| crystal | space group | case | functional | remark | result |
|---|---|---|---|---|---|
| cubic LaMg3 (111) on rhombohedral AlF3 (0001) | - | - | r2SCAN+rVV10 with HSE06 band edges | this method failed a lab check: a barrier's change between two metals on one substrate | n-type Schottky barrier height 2.36 eV; p-type Schottky barrier height 8.38 eV |
| I4mm BaSrTi2O6(100) [perovskite (110)] on P42/mnm SnO2(100) | - | - | r2SCAN+rVV10 with HSE06 band edges | - | valence band offset of BaSrTi2O6 with respect to SnO2 0.527 eV; conduction band offset of BaSrTi2O6 with respect to SnO2 0.980 eV |
| CuBC4N4 | P-43m | (111) surface | r2SCAN | may be polar | specific surface energy 0.39 J/m^2 |
| Fm-3m CdO(100) on P42/mnm SnO2(100), fit 3 | - | - | r2SCAN+rVV10 | - | work per unit area to separate the interface into two free surfaces 1.26 J/m^2; shortest film–substrate distance 2.10 Å; interface dipole -2.09 eV |
| P-3m1 MgO2H2(0001) on Fd-3m Ge(111) | - | - | r2SCAN+rVV10 | - | work per unit area to separate the interface into two free surfaces 0.220 J/m^2; shortest film–substrate distance 2.47 Å; interface dipole -0.556 eV |
| hexagonal C (0001)/hexagonal Sr3GaN3 (0001) interface | - | - | r2SCAN+rVV10 | - | shortest film–substrate distance 3.41 Å; interface dipole 1.02 eV |
| cubic PbTe (110) grown on monoclinic LaTaO4 (100) | - | - | r2SCAN+rVV10 with HSE06 band edges | - | valence band offset of PbTe with respect to LaTaO4 3.02 eV; conduction band offset of PbTe with respect to LaTaO4 -1.60 eV |
| rock salt-type NaCl (001) with an In (101) overlayer | - | - | r2SCAN+rVV10 | this method failed a lab check: a work of adhesion's change between two substrates | reversible work per unit area to separate the interface into two free surfaces 0.250 J/m^2; Wad (capped at 2γ_metal) 0.254 J/m^2; Young–Dupré contact angle 121 degrees |
| Hf2C | P42/mnm | - | r2SCAN | - | net magnetization 0.00 μB per atom |
| HfO2 (001) (baddeleyite type) with a NiAl (110) overlayer | - | - | r2SCAN+rVV10 | - | interfacial distance 1.76 Å |
| cubic ZnGa2O4 (100)/orthorhombic Sr2In2O5 (100) interface | - | - | r2SCAN+rVV10 | - | shortest film–substrate distance 1.93 Å; interface dipole 2.51 eV |
| orthorhombic Sr3Sn2O7 (100) grown on monoclinic Ga2O3 (100) | - | - | r2SCAN+rVV10 with HSE06 band edges | - | valence band offset of Sr3Sn2O7 with respect to Ga2O3 0.627 eV; conduction band offset of Sr3Sn2O7 with respect to Ga2O3 0.589 eV |
| junction between β-In0.25Al0.75GaO3 and β-Al1.25In0.25Ga0.5O3 on β-Ga2O3(−201) | - | - | a dielectric-dependent hybrid with spin–orbit coupling | - | conduction band offset of β-Al1.25In0.25Ga0.5O3 with respect to β-In0.25Al0.75GaO3 0.255 eV; calculated Eg(β-In0.25Al0.75GaO3) 5.53 eV; calculated Eg(β-Al1.25In0.25Ga0.5O3) 5.96 eV |
| cubic CaS (100)/tetragonal AgLaOS (102) interface | - | - | r2SCAN+rVV10 | - | work per unit area to separate the interface into two free surfaces 1.09 J/m^2; shortest film–substrate distance 2.26 Å; interface dipole -0.433 eV |
| F-43m SiC(110) on P6222 CrSi2(10-10) | - | - | r2SCAN+rVV10 | - | shortest film–substrate distance 1.93 Å |
| cubic Ta (110) on cubic ZnTe (110) | - | - | r2SCAN+rVV10 with HSE06 band edges | this method failed a lab check: a barrier's change between two metals on one substrate | n-type Schottky barrier height 0.690 eV; p-type Schottky barrier height 1.34 eV |
| cubic YNiSb (100)/cubic NaI (100) interface | - | - | r2SCAN+rVV10 | - | work per unit area to separate the interface into two free surfaces 0.903 J/m^2; shortest film–substrate distance 2.79 Å; interface dipole 1.25 eV |
| cubic K (111)/rhombohedral RbLaO2 (0001) interface, coincidence cell 2 | - | - | r2SCAN+rVV10 | - | shortest film–substrate distance 2.70 Å; interface dipole 2.96 eV |
| Ga3CuAs2Te2 | P-4m2 | - | r2SCAN | - | shear modulus 36 GPa; Young's modulus E 92 GPa |
| monolayer ZrSe2 stacked on monolayer ZrS2 | - | - | r2SCAN+rVV10 | - | areal binding energy 13.7 meV Å⁻²; interlayer distance 3.33 Å; interface dipole -0.0156 eV |
| hexagonal MgTe (10-10)/hexagonal WSe2 (0001) interface | - | - | r2SCAN+rVV10 | - | work per unit area to separate the interface into two free surfaces 0.202 J/m^2; shortest film–substrate distance 3.54 Å; interface dipole 0.328 eV |
| tetragonal Pt3Ge (101)/cubic LaMg2 (111) interface | - | - | r2SCAN+rVV10 | - | work per unit area to separate the interface into two free surfaces 3.54 J/m^2; shortest film–substrate distance 2.58 Å; contact potential difference Φ(Pt3Ge) − Φ(LaMg2) 2.30 eV |
| I41/amd LuPO4(110) on C2/m Ga2O3(100) | - | - | r2SCAN+rVV10 | - | work per unit area to separate the interface into two free surfaces 0.668 J/m^2; shortest film–substrate distance 2.05 Å; interface dipole 0.000193 eV |
| InTa3 | P4/mmm | - | r2SCAN+rVV10 | - | crystallographic density Dx 14.75 g/cm³; energy above the lowest-energy combination of other phases -1 meV/atom; cohesive energy 6.93 eV per atom; DOS at the Fermi level 0.48 per eV per atom |